DFT results

Formula	Space group	Case	Functional	Volume [Å³/atom]
VMo2NbS8	P2/m	-	PBEsol	17
Mg5Y	P4/mmm	-	optPBE-vdW	24
rhombohedral VHf2S6	R-3	under 1 GPa pressure	r2SCAN+D3(BJ)	20
La4Pd3Rh	P-1	-2% biaxial strain in the (001) plane	MACE-MPA-0 (machine-learned potential)	25